Calculated properties

## reaction tmeda* → CH3N(CH2)CH2CH2N(CH3)CH3* + H* on Al-terminated Ni2Al3(10-11), tmeda: tetramethylethylenediamine
r²SCAN+rVV10//rev-vdW-DF2 results
remark: the same calculation in rev-vdW-DF2 missed its lab check
forward barrier E_a,fwd, referenced to the adsorbed reactant: 1.37 eV
transition-state energy relative to the gas-phase reactant: -0.39 eV

## P21/c Hf0.25Zr0.75O2 with 6.25% of the cations replaced by Ga, charge-balanced by O vacancies at 1.56% site concentration, no applied stress, one SQS realization with cell contents Zr23Hf7Ga2O63
HSE06 results
one third of the trace of the static dielectric tensor at fixed strain: 18.5
ε_min^S (static, smallest principal value): 15.8
middle principal static relative permittivity at fixed strain: 19.0
largest principal static dielectric constant at fixed strain: 20.6

## free-standing (111) slab of polar orthorhombic (Pca21) HfO2 with 6 cation layers, polar axis [001], 1×2 slab with 2 OH⁻ added to the positively poled face and 2 H⁺ to the negatively poled face, 2 Hf replaced by Al and 1 O removed per 90 Å² cell, Al in the outermost cation layer of the positively poled face
r²SCAN+rVV10 results
remark: not checked against measurements; includes a lasting rearrangement of the host
mean change on doping in the bond vectors of cation layer 1, counted from the polarization's positive face: 0.56 Å
mean change on doping in the bond vectors of cation layer 2, counted from the polarization's positive face: 0.18 Å
mean change on doping in the bond vectors of cation layer 3, counted from the polarization's positive face: 0.05 Å
mean change on doping in the bond vectors of cation layer 4, counted from the polarization's positive face: 0.01 Å
mean change on doping in the bond vectors of cation layer 5, counted from the polarization's positive face: 0.00 Å
mean change on doping in the bond vectors of cation layer 6, counted from the polarization's positive face: 0.00 Å

## adsorbate-free Mo(110), C atom (in C14H20HfO; bonded to H and 2 C, and to 2 Mo of the surface; one of 3 alike) of reacted Hf(MeCp)2Me(OMe) (rearranged), surface concentration Γ = 0.65 nm⁻²
r²SCAN ΔSCF on r²SCAN+rVV10 geometries results
remark: not checked against measurements; other products may be lower
core-level C 1s binding-energy shift (relative to C bonded to H, 2 C and Hf in gaseous Hf(MeCp)2Me(OMe), a weighted mean over 8 such atoms, after adding the adsorbate-free surface's work function): -1.08 eV
initial-state part of the C 1s shift (relative to C bonded to H, 2 C and Hf in gaseous Hf(MeCp)2Me(OMe), a weighted mean over 8 such atoms, after adding the adsorbate-free surface's work function): 1.45 eV
final-state (screening) part of the C 1s shift (relative to C bonded to H, 2 C and Hf in gaseous Hf(MeCp)2Me(OMe), a weighted mean over 8 such atoms, after adding the adsorbate-free surface's work function): -2.53 eV

## diamond cubic Si (Fd-3m), Se on Si's site next to interstitial Ni, charge +1, spin 1/2, about Cs symmetry, nucleus: Ni with 5 Si at 2.31 to 2.41 Å and 1 Se at 2.43 Å, part of the defect, 4.6 Å from the atom with the most spin
HSE06 results
remark: not checked against measurements; probably depends on the cell's size
eQV_zz/h for ⁶¹Ni: -7.47 MHz
asymmetry parameter of the electric-field-gradient (EFG) tensor: 0.01

## sapphire (aluminium oxide), interstitial Mn diffusion, path: the lowest for long-range travel within one plane, charge +1
r2SCAN results
remark: a change of spin could lower the barrier; a rival form or path lies close; the supercell may bias an open shell's anisotropy; not checked against measurements
migration energy E_m at ΔV/V_0 = -1.5% (hydrostatic): 2.938 eV
migration energy E_m at ΔV/V_0 = +1.5% (hydrostatic): 2.521 eV
hopping barrier for (001) biaxial strain of -2%: 3.048 eV
hopping barrier for (001) biaxial strain of +2%: 2.405 eV
lowest migration barrier over all orientations with uniaxial stress along [100] giving -1% strain: 2.723 eV
lowest migration barrier over all orientations with uniaxial stress along [100] giving +1% strain: 2.583 eV

## V_O+NH defect near the interface of orthorhombic-phase HfO2(100) on amorphous SiO2, 0.3 Å from interface 1, on the orthorhombic HfO2 side
TASK results
remark: one site in one model; a metastable level in HSE06; the passivant doesn't stay bonded at the defect; a nearby site is lower; a lower state of another sort isn't counted; includes a wider rearrangement of the stack; its depth differs with its charge; the same calculation in HSE06 missed its lab check
CTL (+3/+2) relative to the o-HfO2 VBM: 1.78 eV

## bare β-Ga2O3(010), N atom (in C4H12NSi; bonded to 2 C and Si, and to Ga of the surface) of reacted SiMe2(NMe2)2 (split into C4H12NSi (on Ga and O) and C2H6N (on Ga)), coverage 0.73 per nm²
PBEsol ΔSCF on r²SCAN+rVV10 geometries results
remark: its lab check passed, but had no case like this; the surface is metastable, as it has a lower form; other products may be lower
N 1s binding energy (referenced to the vacuum level of the adsorbate-free surface, calibrated to one measured line): 405.52 eV

## near-interface Si vacancy in SiO2/Si0.75Ge0.25(110) with the Si0.75Ge0.25 strained to match Si, depth in Si0.75Ge0.25 = 4.7 Å relative to interface 1, first-shell neighbours 1×Ge, 3×Si
HSE06 results
remark: one site in one model
total spin magnetic moment (q = -1): 1 μB
d_min(Si–Si) across the vacancy, q = -1: 2.76 Å
Hirshfeld spin population of the most spin-polarized atom, Si, charge state -1: 0.23 μB

## amorphous Ga-Zn oxide (Ga:Zn = 5:1), O atom (bonded to 2 Ga and 1 Zn at 1.82 to 1.93 Å), defect-free, quenched sample 4
LAK on r²SCAN geometries results
remark: such values missed their lab check; a learned potential made the glass
nuclear quadrupole coupling constant C_Q of ¹⁷O: 5.42 MHz

## o-hafnium dioxide (Pca2_1), Sc–Ta defect pair (ScHf–TaHf), charge -1, spin 1/2, about C1 symmetry, nucleus: Hf with 7 O at 2.01 to 2.25 Å, 3.9 Å from the atom with the most spin
HSE06 results
remark: the electron may be partly the host's own
Voronoi spin population of the atom: 0.006 electrons
d-orbital spin population in the atom's PAW sphere: 0.005 electrons

## a-GeSe, reaction Ge-Se + H2O → Ge-OH + H-Se of one molecule with one Ge-Se bond, at one 2.47 Å bond picked as typical, with the attacked Ge bonded to 2 Se and 2 Ge, and the leaving Se to 3 Ge at angles of 111° and 116° to the bond, at the transition state
r²SCAN+rVV10 results
remark: a learned potential made the glass
net atomic charge on the attacked Ge (Bader): 0.79 e
atoms-in-molecules (AIM) net charge of the leaving selenium: -0.54 e
partial charge (Bader) on the molecule's O: -1.24 e
partial charge (Bader) on the transferred H: 0.22 e

## polar Pca2₁ HfO2 containing Y on 12.5% of cation sites together with compensating O-site vacancies on 3.12% of O sites, uniform switching with polar-spacer interchange, (001) film, ε_biax = 0%, one quasirandom Hf28Y4O62 cell
LDA results
remark: not checked against measurements
polarisation switching barrier: 47.0 meV per formula unit
energy of the switched state relative to the initial state, with the dopant sites unchanged: 44.2 meV per formula unit
spontaneous polarisation along c, taken as half the switched charge: 43.3 μC/cm2

## gaseous SiEt3Cl, name: chlorotriethylsilane
G0W0@ωB97X-D3(BJ)//ωB97X-D3(BJ) results
ionisation energy of occupied level 7, counted from the highest, degenerate levels grouped: 13.2 eV
ionisation energy of occupied level 8, counted from the highest, degenerate levels grouped: 13.6 eV
ionisation energy of occupied level 9, counted from the highest, degenerate levels grouped: 14.1 eV
ionisation energy of occupied level 10, counted from the highest, degenerate levels grouped: 14.7 eV
ionisation energy of occupied level 11, counted from the highest, degenerate levels grouped: 15.3 eV
ionisation energy of occupied level 12, counted from the highest, degenerate levels grouped: 15.7 eV

## pristine anatase TiO2(101), ordered monolayer of the phosphonic acid C12H24F3O3P (R-PO(OH)2 → RPO3H* + H*, R = 12,12,12-trifluorododecyl, H* on a surface anion), 3.45 molecules/nm², 2 per cell
BEEF-vdW on rev-vdW-DF2 geometries results
remark: this kind of calculation missed its lab check; such changes were mostly too negative
work function change upon coating (vacuum level shift, no band bending): 0.06 eV

## gaseous SnF3(NH2), name: amidotrifluorotin
binary-encounter-Bethe (BEB) theory on G0W0 levels//ωB97X-D3(BJ) results
remark: not checked against measurements
total ionization cross section at an incident electron energy of 12 eV: 0.0137 Å²
total ionization cross section at an incident electron energy of 15 eV: 0.249 Å²
total ionization cross section at an incident electron energy of 20 eV: 1.78 Å²
total ionization cross section at an incident electron energy of 30 eV: 4.62 Å²
total ionization cross section at an incident electron energy of 50 eV: 7.53 Å²
total ionization cross section at an incident electron energy of 70 eV: 8.61 Å²